{"compound": "reaction Ti(CH3)2Cp2* + H* → Ti(CH3)Cp2* + CH4* on Si/Ti-terminated C54-TiSi2(131) (axes a < b < c)", "method": "harmonic transition-state theory on optB88-vdW//rev-vdW-DF2", "remark": "the same calculation in rev-vdW-DF2 missed its lab check on barriers; only an estimate, as no saddle converged", "log10 of the forward reaction rate per site in s⁻¹ at unit coverages and 200 °C": 4.0, "log10 of the forward reaction rate per site in s⁻¹ at unit coverages and 300 °C": 5.9, "log10 of the forward reaction rate per site in s⁻¹ at unit coverages and 400 °C": 7.2}
{"compound": "O2* → 2O* step on Rh(111) precovered with methylcyclopentadienyl (MeCp) at 1.9 per nm²", "system": "surface cell area 1.57 nm²", "method": "RPBE//rev-vdW-DF2", "remark": "not checked against measurements", "ΔE of reaction with adsorbates at infinite separation [eV]": -2.55}
{"compound": "amorphous-phase InGaZnO4", "system": "O atom (bonded to 1 In, 1 Ga and 2 Zn; 3.96 Å from the defect) at an O vacancy with one H 2.3 Å away (charge -1; as H on metal; the missing O was bonded to 3 In and 1 Ga; the metals nearest to the vacant site are In at 1.9 Å, In at 1.9 Å, Ga at 2.1 Å, In at 2.6 Å and Ga at 3.6 Å)", "method": "r²SCAN", "remark": "not checked against measurements; a learned potential made the glass; it may ionize in a larger cell; metals trap two of the electrons, and in HSE06 such forms are almost never as stable as charge +1; without the cell's charged background, about 0.2 eV higher per unit of positive charge; with the core hole its sign may differ", "ΔEB(O 1s, initial state) with respect to the pristine-film O average [eV]": -0.23, "O 1s binding energy shift without final-state effects, relative to the same atom in the absence of the defect [eV]": 0.04}
{"compound": "α-alumina", "space_group": "R-3c", "system": "pair made of a germanium-on-aluminum substitution and a lanthanum-on-aluminum substitution, ground-state structure at each charge state q", "method": "HSE06", "remark": "not checked against measurements", "shift of the defect formation energy on -1.5% hydrostatic volume change, q = +1, Fermi level pinned at the valence band maximum [meV]": 467, "shift of the defect formation energy on +1.5% hydrostatic volume change, q = +1, Fermi level pinned at the valence band maximum [meV]": -454, "E_form(ε_biax = -2%) − E_form(ε_biax = 0), (001) plane, q = +1, EF = EV [meV]": 1384, "E_form(ε_biax = +2%) − E_form(ε_biax = 0), (001) plane, q = +1, EF = EV [meV]": -1066, "formation enthalpy change of the defect in charge state +1 with uniaxial loading along [100] to -1% strain, preferred orientation, Fermi energy at the valence-band edge [meV]": 236, "formation enthalpy change of the defect in charge state +1 with uniaxial loading along [100] to +1% strain, preferred orientation, Fermi energy at the valence-band edge [meV]": -193}